Calculated properties

We ran r2SCAN on Bi substituting for Al (site 1 of 7) in MoAl4 in Cm (8.33% Bi) and found that its cell length a is 5.339 Å, its unit-cell parameter b is 17.95 Å, its c-axis lattice parameter is 5.269 Å, its average nearest-neighbor distance at the 13-coordinate dopant site is 3.013 Å and its lattice volume change on a per-atom basis is 4.446 %. We ran r2SCAN+SOC on a neutral S interstitial in Pb4SnS4Se in Cm (30-atom cell, from the pure elements) (remark: doubtful: it includes the strain energy of another functional's geometry) and found that its E_f is 1.20 eV. When neutral carbon at an interstitial site in Mn1 Pt8 in I4/mmm, no. 139 (27-atom host supercell, Mn-rich regime) is calculated with r2SCAN (remark: doubtful), the E_f is 2.16 eV. When neutral yttrium on the bismuth site in Bi4 Te1 Y5 in I4/m, no. 87 (30 atoms/cell) is calculated with HSE06, the N(E) within ~0.4 eV of EF is 0.385 states/eV per atom. We ran r2SCAN on Au2 Ga1 Ti1 in P4/mmm, no. 123 and found that its computed bandgap is 0.00 eV. We ran SG4 on Al1 Ca6 Ga2 La3 N3 in C2/m, no. 12 and found that its N(E) within ~0.4 eV of EF is 0.804 states/eV per atom. We ran PBEsol on B1 Ga1 Mn1 in Cmmm, no. 65 and found that its N(E) within ~0.2 eV of EF is 0.491 states/eV per atom. When a neutral In vacancy (site 1 of 7) in In7P4As3 in Cm (42-atom cell) is calculated with HSE06 (remark: doubtful: the moment doesn't fit the electron count, so bands are partly filled on this k-mesh), the computed largest energy gap near the Fermi level is 0.612 eV, the computed electronic gap between occupied and empty levels is 0.000 eV, the M_tot per cell is 0.747 μ_B and the largest atomic spin magnetic moment is 0.147 μ_B. We ran r2SCAN on cobalt incorporated on the iron sublattice in Fe1 Hf2 In1 in P4/mmm, no. 123 (with 25% cobalt) (remark: doubtful) and found that its M_tot per cell is 2.621 μ_B. We ran HSE06 on a neutral arsenic monovacancy (next to 6 Nb) in ordered Ta0.125Nb0.875As0.375P0.625 in C2, no. 5 (pure-element reservoirs, 32-atom supercell) (remark: doubtful: it includes the strain energy of another functional's geometry) and found that its E_f is 4.38 eV. When a (010)-oriented surface of Cs2 Ge3 Te5 in C2/m, no. 12 (6.5 Å thick film) is calculated with PBEsol, the surface energy is 0.24 J m⁻². We ran MACE-MPA-0 (machine-learned potential) on a (001)-oriented surface of Al1 Y1 in Cmcm, no. 63 (6.6 Å thick film) and found that its surface energy is 1.14 J m⁻². When neutral silver on the aluminum site in Ag1 Al2 Au1 O4 in P-6m2, no. 187 (pure-element reservoirs, 32-atom supercell) is calculated with HSE06 (remark: doubtful: it includes the strain energy of another functional's geometry), the E_f is 10.20 eV. When the (100) surface of Ni7GaP2 in I4/mmm (7.2 Å film) is calculated with r2SCAN, the surface energy is 1.85 J m⁻². We ran HSE06 on a neutral Au vacancy (8-fold site) in Sr4Au3Bi in I4/mmm (32-atom cell, from the pure elements) (remark: doubtful: it includes the strain energy of another functional's geometry) and found that its E_f is 1.24 eV. When a (11-20)-oriented surface of Pb2 S1 Sn1 Te2 in P3m1, no. 156 (8.8 Å thick film) is calculated with HSE06, the computed bandgap is 1.46 eV. When a (10-10)-oriented surface of NiAs-type NbS (16.9 Å thick film) is calculated with r2SCAN+D3(BJ)-ATM, the computed bandgap is 0.00 eV. We ran r2SCAN on Hf substituting for Ta (next to 4 Mo and 4 W) in Ta4W3Mo in Pmmm (1 in 16) and found that its N(E) within ~0.4 eV of EF is 0.809 states/eV per atom. We ran HSE06 on a (100)-oriented surface of As1 Cd1 Cs2 H1 in P2_1/m, no. 11 (14.5 Å thick film) and found that its electron affinity (EA) is 0.79 eV. When Mo3Cr4 in I4/mmm is calculated with HSE06, the computed bandgap is 0.00 eV. When a (001)-oriented surface of Au3 Cu1 In1 in P2_1/c, no. 14 (8.3 Å thick film) is calculated with r2SCAN, the vacuum work function is 4.48 eV. When a (11-20)-oriented surface of Bi1 Ga1 O3 in R-3, no. 148 (10.3 Å thick film) is calculated with optPBE-vdW (remark: doubtful: it includes the strain energy of another functional's geometry), the surface energy is 0.67 J m⁻². We ran r2SCAN on hafnium incorporated on the lanthanum sublattice (site 3 of 5) in ordered La3In0.75Ga0.25 in P4/mmm, no. 123 (1 out of 24) and found that its N(E) within ~0.4 eV of EF is 1.106 states/eV per atom. When a (110)-oriented surface of Cr4 Ni5 Rh4 in I4/m, no. 87 (13.0 Å thick film) is calculated with r2SCAN, the vacuum work function is 4.23 eV.